First-principles data

* bare Cu(111), surface Cu atom (bonded to 9 Cu, and to F of the adsorbate; level with the adsorbate-free surface's top heavy atom; one of 4 alike) beside reacted F2 (split into 2 × F (on Cu)), coverage 1.14 per nm²: RPBE ΔSCF on r²SCAN+rVV10 geometries (remark: its lab check passed, but had no case like this; other products may be lower) Cu 2p3/2 XPS peak position on a Fermi-referenced binding-energy scale calibrated with one measured line 932.35 eV, Cu 2p3/2 BE shift from the substrate signal -0.46 eV